r2SCAN on HSE06 geometries gives Si on Al's site next to a vacancy of Al in wurtzite AlN (P63mc) (charge -1, spin 1/2, about C1 symmetry, nucleus: Al with 4 N at 1.89 to 1.90 Å, 4.62 Å from the atom with the most spin) a quadrupole coupling constant CQ(²⁷Al) of 1.69 MHz and a site spin magnetisation (Voronoi-cell integration) of 0.004 electrons.
HSE06 gives the Si–Ca complex (Si(Al)–Ca(Al)) in α-Al₂O₃ (charge -1, spin 1/2, about C1 symmetry, nucleus: Al with 6 O at 1.83 to 2.02 Å, 3.43 Å from the atom with the most spin) (remark: this charge is never the stable one) a quadrupole coupling constant CQ(²⁷Al) of 2.91 MHz, an asymmetry of the EFG tensor of 0.18, a site spin magnetisation (Voronoi-cell integration) of 0.007 electrons, a s-orbital spin population in the atom's PAW sphere of 0.003 electrons, an atomic p spin population ρp (PAW sphere) of 0.003 electrons and a d-orbital spin population in the atom's PAW sphere of 0.001 electrons.